Formula & Symmetry & System & expt. & Method & Result \\
\hline
In$_6$P$_3$Sb$_2$As & C2/m & - & - & HISS+SOC & V/N 23.1 Å^3/atom \\
TiAuAl & F-43m & - & - & PET-OMAD-S (machine-learned potential) & V/N 18.4 Å^3/atom \\
B$_6$P & R-3m & at 5 gigapascals & B6P (R-3m) at ambient pressure: thermal conductivity 0.38 W/(cm K) (polycrystal, 298 K, impure oligocrystalline sample); B6P (rhombohedral, R-3m) at ambient pressure: thermal conductivity 0.38 W/(cm K), or 38 W/(m K) & PBEsol & lowest zone-centre optic mode frequency (negative when imaginary) 323.9 cm⁻¹; average lattice thermal conductivity at 300 K 217.8 W/m·K; κ$_L$ (⊥ c, 300 K) 230.4 W/m·K; phonon thermal conductivity along the c-axis at 300 K 192.6 W/m·K; κ$_l$,avg (300 K, no isotope scattering) 246.0 W/m·K \\
Sc$_2$TiNbGe$_2$ & P-4m2 & - & - & PBEsol & V/N 18.2 Å^3/atom \\
Ge9Si & I-4 & - & - & HSE03 & V/N 22.7 Å^3/atom \\
ScInZr2N4 & Cmmm & - & - & PBEsol & calculated VBM–CBM gap 0.00 eV \\
Li$_2$SnO$_3$ & C2/c & - & - & PBEsol & maximum zone-centre phonon frequency ω$_{max}$ of the modelled cell 638.9 cm⁻¹ \\
VRu$_3$ & P6$_3$/mmc & - & - & PBEsol & formation enthalpy -0.11 eV per atom \\